First-principles data

Within r²SCAN, a (101)-oriented TaNb2Re3 surface (space group Pm, monoclinic) is found to have a surface energy σ of 3.0 J m⁻².
AgCuVO4 (space group Pnma, orthorhombic) was studied in r²SCAN, where its crystallographic density Dx equals 5.70 g/cm³, its energy relative to competing phases equals 11 meV per atom and its atomisation energy per atom equals 4.79 eV per atom.
calcia (space group I4/m, tetragonal) was studied in r²SCAN, where its formation energy equals -3.1 eV per atom. In the lab, CaO (cubic, Fm-3m) shows a formation enthalpy of -151.9 kcal/mol.
Within r²SCAN, CuAl2PN4 (space group Pmc21) is found to have a crystallographic density Dx of 4.25 g/cm³, an energy relative to competing phases of -44 meV per atom and an atomisation energy per atom of 5.20 eV per atom.
Within r²SCAN, delta-NiIn is found to have a net spin moment of 0.0 Bohr magnetons per atom.
a (102)-oriented CuAgAu2 surface (space group P4/mmm, tetragonal) was studied in the study of adsorption in HSE06 (starting from r2SCAN's structures), where its ΔE_O* (HSE06) equals 2.06 eV, its OH adsorption energy (HSE06) equals 0.63 eV and its atomic oxygen adsorption energy minus OH adsorption energy with the HSE06 hybrid functional equals 1.43 eV.
SrNi7Al8 (space group R3m, rhombohedral) was studied in r²SCAN, where its calculated energy gap equals 0.0 eV.
Within r²SCAN, Hf2Sb (space group I4/mmm, tetragonal) is found to have a mean atomic volume of 22 Å^3/atom.